compound; space group; method; relative total energy (I4/mmm phase taken as zero) [meV per atom]
Nb2O5; No. 59; MACE-MPA-0 (machine-learned potential); -137.2
Ta2O5; Pbam; DFT-PBEsol; -55.47